Calculated properties

With r2SCAN+rVV10, we obtain for Ti$_{2}$NiGa (P4/mmm, tetragonal) a density of states within about 0.2 eV of the Fermi level of 0.922 states/eV per atom and a mean Fermi velocity of 2.634 10⁵ m/s.

Calculations on Mg$_{2}$YAg (F-43m, cubic) with LDA yield a density of states within about 0.2 eV of the Fermi level of 0.574 states/eV per atom, a mean Fermi velocity of 3.980 10⁵ m/s, a shear modulus (Hill average) of 27.43 GPa, a Young's modulus (Hill average) of 71.81 GPa, an elastic constant C11 of 82.03 GPa and an elastic constant C12 of 52.92 GPa.

With r2SCAN, we obtain for LaScPd2Ga2 (P-3m1) a density of states within about 0.2 eV of the Fermi level of 0.677 states/eV per atom, a Drude plasma energy (mean over directions) of 3.975 eV, a Drude plasma energy (in the basal plane) of 4.018 eV, a Drude plasma energy (along c) of 3.889 eV, a resistivity times mean free path, ρλ (mean over directions) of 14.68 10⁻¹⁶ Ω m² and a resistivity times mean free path, ρλ (in the basal plane) of 15.95 10⁻¹⁶ Ω m².

With HSE06, we obtain for Pt3Cu2 (P-3m1) a density of states within about 0.2 eV of the Fermi level of 0.467 states/eV per atom, a shear modulus (Hill average) of 73.07 GPa, a Young's modulus (Hill average) of 196.9 GPa, an elastic constant C11 of 389.8 GPa, an elastic constant C12 of 159.2 GPa and an elastic constant C13 of 143.2 GPa.

Calculations on TaV$_{2}$SiC$_{4}$ (P3m1, trigonal) (biaxial ε$_{∥}$ = -1%, (10-10) plane) with r2SCAN+SOC yield a density of states within about 0.2 eV of the Fermi level of 0.570 states/eV per atom, an energy relative to the unstrained cell of 2.819 meV/atom and a mean in-plane stress, positive in tension of -3.925 GPa.

With r2SCAN+SOC, we obtain for Sn$_{4}$SiGe$_{3}$ (R3m, rhombohedral) a density of states within about 0.2 eV of the Fermi level of 0.091 states/eV per atom.

With rMS-RPBEl, we obtain for Ni$_{2}$Te (Cmcm, orthorhombic) (biaxial ε$_{∥}$ = +1%, (010) plane) a density of states within about 0.2 eV of the Fermi level of 1.083 states/eV per atom.

With BLYP, we obtain for Ni$_{5}$Cu (P4/mmm, tetragonal) (at the lattice parameters of Ni$_{5}$Ag) a density of states within about 0.2 eV of the Fermi level of 1.708 states/eV per atom, a spin polarisation near the Fermi level of -76.76 % and a largest spin moment on one atom of 0.685 μB.

Calculations on CrB-type YSi (Cmcm, orthorhombic) with PBEsol yield a density of states within about 0.2 eV of the Fermi level of 0.532 states/eV per atom and a mean Fermi velocity of 4.229 10⁵ m/s.

With r2SCAN, we obtain for Hf$_{3}$TiGe$_{2}$ (Fmm2, orthorhombic) a density of states within about 0.2 eV of the Fermi level of 0.359 states/eV per atom.

With r2SCAN, we obtain for FeCo2Ga (Fm-3m) a density of states within about 0.2 eV of the Fermi level of 0.399 states/eV per atom, a mean Fermi velocity of 4.906 10⁵ m/s, a spin polarisation near the Fermi level of -7.76 % and a largest spin moment on one atom of 2.961 μB.

With r2SCAN, we obtain for InGaPSb (P3m1, trigonal) (at the lattice parameters of InGaAsSb) a density of states within about 0.2 eV of the Fermi level of 0.110 states/eV per atom.